Simulation summary

crystal	space group	case	functional	remark	result
Cd dissolved interstitially in low-k organosilicate glass (SiCOH) with two CH3 groups for every three Si	-	charge 0, mean over cells	r2SCAN	not checked against measurements; the glass is a bond-switching model	activation barrier for moving 10 Å from the ground-state site 0.56 eV
molybdenum disilicide (MoSi2)	I4/mmm	S interstitial	r2SCAN	a host atom left its site as it relaxed	point-defect relaxation volume from a 225-site supercell calculation 20.0 Å^3; separation between the defect atom and its nearest Si neighbour 2.06 angstrom
gaseous Ge(OH)4	-	name: tetrahydroxygermane	ωB97M-V//ωB97X-D3(BJ)	not checked against measurements	ionization energy without geometry relaxation 11.93 eV; ionization energy (adiabatic) 10.94 eV; adiabatic electron affinity (AEA) 0.01 eV; vertical electron detachment energy of the anion 2.16 eV
single N-for-O substitution in amorphous-phase InGaZnO4	-	at an O site originally bonded to Zn at 1.91 Å, In at 2.16 Å, In at 2.16 Å, In at 2.29 Å	HISS	a learned potential made the glass; not checked against measurements, and a related check on crystals missed; a single hole may be bound too weakly; one site in one model	effective U of the defect 0.59 eV
Cu single atom on defective free-standing 1H-MoSe2 monolayer with one missing Mo atom	-	where it lands	r2SCAN+rVV10	this method missed its lab check	perpendicular distance from the mid-plane of the sheet 0.23 angstrom
anatase polymorph of TiO2 with substitution of 1 Ti by Be and 2 O by F in every 16 formula units	-	lowest arrangement found, stress-free, space group P1, the ideal anatase cell's axes a ≤ b, single domain at 0 K and fixed strain	r2SCAN+rVV10 with PBEsol's Born charges and ε∞	this method missed its lab check; the cell is polar, so this may be a frozen ferroelectric's response	directionally averaged static relative permittivity εr 43.2; static dielectric constant ε0 in the a direction 49.6; static permittivity εb 55.4; c-axis static dielectric constant 24.5
bare C54-TiSi2(001) slab	-	reaction Hf(NMe2)4 → C8H23HfN4* + H* (by C-H scission; Hf(NMe2)4 = tetrakis(dimethylamido)hafnium), 1.57 nm² cell, gas at 10 Pa	transition-state theory on r2SCAN+rVV10	this method missed its lab check on sticking probabilities; assumes that the H is carried off; the slab has a lower form; with estimated vibrations	lg(r_net / s⁻¹) per site, competing pathways excluded, T = 150 °C 1.1; lg(r_net / s⁻¹) per site, competing pathways excluded, T = 250 °C 3.3; lg(r_net / s⁻¹) per site, competing pathways excluded, T = 350 °C 4.0; lg(r_net / s⁻¹) per site, competing pathways excluded, T = 450 °C 4.0
decomposition of chemisorbed or physisorbed CH3CH(CH3)CH3 to surface-bound CH3CH(CH2)CH3 and H on Al/Co-terminated CoAl(110)	-	-	RPBE//rev-vdW-DF2	not checked against measurements	ΔE_rxn (species adsorbed separately) 0.15 eV
AlN(0001) with 3/4 ML NH2 and 1/4 ML NH3 on the top-layer Al atoms	-	dimethylbis(methylcyclopentadienyl)hafnium adsorbed, 1.00 nm² cell	transition-state theory on rev-vdW-DF2//r2SCAN+rVV10	not checked against measurements; the polar slab has an unscreened field	Arrhenius activation energy of molecular desorption at 250 °C 0.55 eV; common logarithm of k_des in s⁻¹ for the molecularly adsorbed species leaving intact at 150 °C 10.9; common logarithm of k_des in s⁻¹ for the molecularly adsorbed species leaving intact at 250 °C 12.2; common logarithm of k_des in s⁻¹ for the molecularly adsorbed species leaving intact at 350 °C 13.0
gaseous SnEt2Cl2	-	name: dichlorodiethyltin	ωB97X-D3(BJ)	-	r(Sn-C) (center to ligand) 2.116 angstrom; r(Sn-Cl) (center to ligand) 2.330 angstrom; ∠C–Sn–C 125 degrees; C-Sn-Cl bond angle 106 degrees; ∠Cl–Sn–Cl 105 degrees
elementary step SiF2I* → SiFI* + F* on the Si-terminated (011) surface of MnP-type RhSi (axes b < a < c)	-	-	r2SCAN+rVV10//rev-vdW-DF2	not checked against measurements	ΔE_rxn (species adsorbed separately) -0.38 eV
the gas-phase reaction SbCl2(hmds) → SbCl2 + hmds	-	hmds: bis(trimethylsilyl)amido	PBE0-D3(BJ)	-	initial-state Sb-N bond length for the ligand that is lost 2.002 angstrom; total Wiberg-Mayer bond order to the leaving ligand 0.92; relaxed force constant of the bond that breaks 296 N/m; Bader fragment charge of the leaving ligand before dissociation -0.48 e; vertical bond dissociation energy, electronic energy only 325 kJ/mol
gas-phase DEA reaction NHF + e⁻ → NF + H⁻	-	-	CCSD(T)//ωB97X-D3(BJ)	not checked against measurements	thermochemical threshold at 0 K 2.43 eV
(100)-oriented Si0.5Ge0.5 with a 2×1 surface whose dimer atoms each carry one Cl	-	etch step (*Ge)SiCl3 + HCl(g) → *GeH + SiCl4(g) (HCl breaking the last Si-Ge back bond; once the site has reacted with 2 HCl), at the Si that starts bonded to Cl at 2.03, Cl at 2.03, Cl at 2.04 and Ge at 2.43 Å, whose 2.43 Å bond breaks, 1.22 nm² cell	r2SCAN+rVV10	includes the strain of a crowded layer; its k-points omit Γ, so the gap may be too wide; one random arrangement of the alloy	HOMO level of the slab before the etch step (E_vac = 0) -6.27 eV; slab conduction band minimum (CBM) including surface states, relative to vacuum, before reaction -4.67 eV
an isolated pair of neutral Mo and Au atoms	-	lowest electronic state found, spin-unrestricted	scalar-relativistic ωB97M-V	unlike r2SCAN's	Nα − Nβ at R = 0.45 Å 1; Nα − Nβ at R = 0.7 Å 3; Nα − Nβ at R = 1.5 Å 3
gas-phase dissociation Pd(O2CH)2⁻ → Pd(O2CH)⁻ (rearranged) + O2CH	-	-	ωB97M-V//ωB97X-D3(BJ)	not checked against measurements	dissociation energy at 0 K 4.37 eV
amorphous In-Ga-Zn oxide (In:Ga:Zn = 1:3:2)	-	O atom (bonded to 1 In and 3 Ga; to 1 In and 2 Ga without the defect; 3.71 Å from the defect) at an O vacancy holding one H (charge +1; as H on metal; the missing O was bonded to 3 Ga; nearest metals Ga at 1.7 Å, Ga at 2.0 Å, Ga at 2.2 Å, Ga at 3.5 Å and Ga at 3.5 Å)	r2SCAN	such values missed their lab check; a learned potential made the glass	¹⁷O quadrupolar coupling constant C_Q 2.78 MHz; asymmetry parameter of the nuclear quadrupole interaction 0.35
Ir	Fm-3m	Ge on Ir's site at the 1/2⟨110⟩ edge dislocation, Burgers vector 1/2⟨110⟩, line along ⟨112⟩, glide plane (111), one defect per 9.4 Å of line	PBEsol	the same calculation in r2SCAN missed its lab check in other metals	defect–dislocation interaction energy, with attraction counted as positive 0.92 eV
MoCp(CO)2(NO) adsorbed on Mo(110) precovered with 11.4 H per nm²	-	1.75 nm² cell	RPBE//rev-vdW-DF2	the same calculation in rev-vdW-DF2 missed its lab check on clean surfaces; an adsorbed state may be short-lived; it may split as it lands	shift in adsorption energy vs. the clean surface (positive if weaker) 0.92 eV
the reaction SiClI2* → SiI2* + Cl* on Ru/Si-terminated CsCl-type RuSi(110)	-	-	rev-vdW-DF2	the saddle is mainly another motion than the bond's breaking	r(Cl···Si) of the scissile bond in the transition structure 4.49 angstrom; ν_imag of the transition state (magnitude, slab frozen) 7 cm⁻¹; q_ads(TS), net Bader charge -0.27 e; ΔE_ZPE‡ for the forward reaction -0.02 eV
isolated neutral Na–Ta atom pair	-	lowest electronic state found, relative to the separate atoms	scalar-relativistic CCSD(T)	not checked against measurements; lacks spin-orbit coupling, which matters here; less sure, as one determinant describes the pair poorly	interaction potential at an internuclear distance of 1.5 Å 12.42 eV; interaction potential at an internuclear distance of 1.6 Å 8.582 eV; interaction potential at an internuclear distance of 1.8 Å 4.338 eV; interaction potential at an internuclear distance of 2.2 Å 0.875 eV
silicon (Si)	-	substitutional Sc, net spin 0 μB at charge +1 and 1 μB at charge 0, in a metastable form at charge 0	r2SCAN	it has rearranged away from the named sites; such energies were too low in their lab check	vertical emission energy for radiative capture of an electron by the defect in charge state +1 0.48 eV; vertical photoionisation energy for electron release from charge state 0 0.65 eV; vertical emission energy for recombination of a valence band hole with the defect in charge state 0 0.12 eV; vertical optical transition energy for hole ionization at q = +1 0.29 eV
reaction Nb(CH3)3Cl2(g) + 3 SiH3CH3(g) → NbSi2(s) + SiCl2(g) + 3/2 H2(g) + 6 CH4(g)	-	-	ωB97M(2) with measured sublimation enthalpies and rev-vdW-DF2's formation energy of the solid	the same calculation in ωB97M-V missed its lab check	enthalpy change of the reaction at 298 K -4.40 eV
the gas-phase reaction Mg(vinyl)2 → Mg(vinyl) + vinyl	-	-	r2SCAN-D4//PBE0-D3(BJ)	not checked against measurements	bond dissociation enthalpy at 298 K 269.3 kJ/mol
the reaction Al(C2H5)Cl2* → AlCl2* + C2H5* on Al/Ir-terminated IrAl(110)	-	-	r2SCAN+rVV10//rev-vdW-DF2	this method puts whole depositions too far uphill	ΔE_rxn (species adsorbed separately) -0.27 eV
Ba-substituted perovskite SrTiO3 (3 Ba on Sr sites per 4 formula units)	-	lowest arrangement found, (001) film at +3% biaxial strain, space group Pmm2, pseudocubic axes a ≤ b	PBEsol	not checked against measurements; for one orientation of the dopants; omits the quantum motion that keeps real SrTiO3 non-polar; includes local shifts around the defects	mean polar displacement Δ_Ti along a 0.172 angstrom; b component of the average Ti polar displacement 0.172 angstrom; avg. Ti polar shift ∥ c 0.000 angstrom
initially bare Cu(111), then modified (added Br: 6.1 per nm²)	-	recoil ejection of Br from the surface, kick along the outward normal to the Br atom, which has 3 Br-Cu bonds to the surface and is outermost, 0.66 nm² cell at 0 K	PBEsol on r2SCAN geometries	the same calculation in r2SCAN missed its lab check on differences between elements' cohesive energies	rigid dissociation energy for loss of neutral Br (no atoms relaxed) 3.39 eV
W(CO)(ads) → W(ads) + CO(ads) on W(110)	-	-	harmonic transition-state theory on rev-vdW-DF2	this method missed its lab check on barriers	log₁₀ of the forward rate constant kf (s⁻¹) at 200 °C 11.6; log₁₀ of the forward rate constant kf (s⁻¹) at 300 °C 11.8; log₁₀ of the forward rate constant kf (s⁻¹) at 400 °C 12.0; log₁₀(k_−1/s⁻¹), reverse step, per site with θ = 1 for each reacting adsorbate, T = 300 °C 12.0
In-Ga-Zn oxide (amorphous, 1:2:1 metal atomic ratio)	-	Zn atom (bonded to 4 O; to 5 O without the defect; 3.59 Å from the defect) at an O vacancy holding one H (charge -1; as H on metal; the missing O was bonded to 1 In and 2 Ga; nearest metals Ga at 1.9 Å, In at 2.5 Å, Ga at 2.7 Å, In at 3.0 Å and In at 3.6 Å)	r2SCAN	such values missed their lab check; a learned potential made the glass; metals trap two of the electrons, and in HSE06 such forms are almost never as stable as charge +1; includes a lasting rearrangement of the glass	⁶⁷Zn quadrupolar coupling constant C_Q 36.2 MHz; asymmetry parameter of the nuclear quadrupole interaction 0.45
cubic indium oxide	-	N–N defect pair (N_O–N_O), charge +3, spin 1/2, about C1 symmetry, nucleus: O with 4 In at 2.12 to 2.23 Å, 2.82 Å from the atom with the most spin	r2SCAN on HSE06 geometries	-	e²qQ/h for ¹⁷O -1.71 MHz; spin density integrated over the atom's Voronoi cell 0.024 electrons
oxygen-deficient ferroelectric o-phase ZrO2 (Pca2_1), uncompensated, O-site vacancy fraction 3.12%	-	stress-free, Zr32O62 cell, uniform polarization reversal through the tetragonal structure	r2SCAN+rVV10	this method missed its lab check; real films switch at far lower fields	forward intrinsic coercive field (maximum-slope estimate from the switching path) 11.2 MV/cm; Ec (intrinsic, max. path slope, backward) 11.3 MV/cm
wurtzite-type AlN containing Hf at 6.25% of cation sites and charge-balancing cation vacancies at 2.08% of cation sites	-	(0001) film at +2% biaxial strain, one quasi-random Al44Hf3N48 cell	r2SCAN+rVV10	-	density ρ 3.793 g/cm³; effective polar optical phonon frequency in the plane normal to c 622 cm⁻¹; effective polar phonon frequency along c 553 cm⁻¹